DFT results

copper [Fm-3m], Co-B pair (Co on Cu's site and interstitial B), 108-site supercell, pair separation 3.06 Å, 3 common host neighbors, B coordinated by 6 Cu
functional: RPBE on rescaled r²SCAN geometries
remark: not checked against measurements; the lone B has another site of nearly the same energy
Eb (positive if bound): 0.014 eV

4-atom Re cluster on a single sheet of h-BN, adsorbed without reacting with the surface
functional: DFT-PBEsol
remark: the same calculation in r2SCAN+rVV10 missed its lab check; the flat form isn't level
heaped or upright minus flat-lying energy difference: 0.01 eV

interstitial H near the interface of HfO2 on In-terminated InAs(001), 2.1 Å into the InAs from interface 1, the upper cation-terminated (001) face of InAs against HfO2, bonded to 1 As at charge +1, bonded to 1 In at charge -1
functional: DFT-r2SCAN
remark: one site in one model; one charge is only metastable; the same calculation in HSE06 missed its lab check
+1/0 trap level above the InAs valence band edge: 0.87 eV
+1/-1 trap level above the InAs valence band edge: 0.77 eV
0/-1 trap level above the InAs valence band edge: 0.66 eV

zinc-blende indium(III) phosphide, complex formed by a phosphorus-on-indium antisite and a phosphorus-on-indium antisite (P_In–P_In), charge -1, spin 1/2, about C1 symmetry, nucleus: In with 4 P at 2.55 to 2.58 Å, 3.83 Å from the atom with the most spin
functional: r²SCAN on HSE06 geometries
remark: this charge is never the stable one
Voronoi spin population of the atom: 0.019 electrons

bare amorphous Al2O3, C atom (in C2H5Zn; bonded to 2 H, C and Zn) of reacted ZnEt2 (split into C2H5Zn (on O) and C2H5 (on Al)), coverage 0.90 per nm²
functional: r²SCAN ΔSCF on r²SCAN+rVV10 geometries
remark: not checked against measurements; one small patch, and a learned potential made the glass; other products may be lower
ΔEB(C 1s) vs. C bonded to 2 H, C and Zn in the free ZnEt2 molecule: -0.13 eV
initial-state C 1s CLS relative to C bonded to 2 H, C and Zn in gas-phase DEZn: 0.68 eV
final-state (screening) part of the C 1s shift (relative to C bonded to 2 H, C and Zn in gaseous ZnEt2): -0.81 eV

diamond cubic elemental silicon, complex formed by platinum on a lattice site and boron on a lattice site (Pt_Si–B_Si), total magnetic moment 0 μB for q = +1 and 1 μB for q = 0
functional: HISS
remark: such values missed their lab check
full width at half maximum of the emission band at 0 K for electron capture at charge +1: 0.11 eV
spectral width of the emission at T = 0 K (h⁺ capture, initial q = 0): 0.10 eV

bilayer of WSiGeN4 (N-Si-N-W-N-Ge-N from the bottom) on WSi2N4 with its upper layer shifted 5/6 of the cell's long diagonal from AbBcBbA AbBcBbA stacking, sites lettered from the bottom, anions in capitals, strained to a common lattice, AbBcBbA BcCaCcB is at 1/3
functional: r²SCAN+rVV10
remark: not checked against measurements
ΔE w.r.t. AbBcBbA BcCaCcB stacking: 40.42 meV per unit cell
vertical distance between the nearest atomic planes of adjacent layers: 3.271 Å
potential step ΔV (upper minus lower vacuum): -581.8 mV

one additional N atom incorporated in an amorphous Al60Ti40 matrix, in one cell, at the highest saddle of the easiest endless path, with nearby atoms Al 1.83, Ti 1.94, Ti 2.01, Ti 2.14, Ti 2.17 Å away
functional: DFT-r2SCAN
remark: a learned potential made the glass
N Bader charge: -1.99 e
approximate partial atomic volume of nitrogen: 8.1 Å3
ΔM_cell on adding N: 0.20 Bohr magnetons
maximum host-atom displacement (Al atom): 0.63 Å

the reaction Rh(MeCp)(chd)* → Rh(chd)* + (MeCp)* on Rh(100), chd: 1,3-cyclohexadiene
functional: harmonic transition-state theory on RPBE//rev-vdW-DF2
remark: an adsorbed state has a lower form, perhaps behind a barrier; the path may rise further; only an estimate, as no saddle converged; the reactant is unbound in this method, so this means little
log10 kf(200 °C) in s⁻¹: 9.9
log10 kf(300 °C) in s⁻¹: 10.3
log10 kf(400 °C) in s⁻¹: 10.6

gas-phase dissociation Hf(SiCl3)(NMe2)3 → Hf(NMe2)3 + SiCl3
functional: PBE0-D3(BJ)//ωB97X-D3(BJ)
remark: not checked against measurements
BDE(0 K): 3.49 eV

reaction Ru(dmbd)(CO)3* → Ru(dmbd)(CO)2* + CO* on Ru(10-15) precovered with 5.9 O per nm², 1.69 nm² cell, dmbd: 2,3-dimethylbutadiene
functional: harmonic transition-state theory on optB88-vdW//rev-vdW-DF2
remark: the same calculation in rev-vdW-DF2 missed its lab check on clean surfaces' barriers; the search may have missed a lower arrangement of the layer; may be too fast, as any rise to the separated fragments isn't counted
log10 kf(200 °C) in s⁻¹: 11.8
log10 kf(300 °C) in s⁻¹: 12.0
log10 kf(400 °C) in s⁻¹: 12.1
log10 of the reactive sticking probability at 300 °C, assuming no blocking by the layer: 0.0

NiO(100) at zero adsorbate coverage, etch step SF4(g) → F (on 1 Ni) + SF3 (on 2 Ni and 1 O), with the surface's Ni-O parted (SF4 breaking its S-F bond), cell area 1.38 nm²
functional: r²SCAN+rVV10
remark: not checked against measurements; no Hubbard U
reaction energy from the separated reactants to the product: -0.76 eV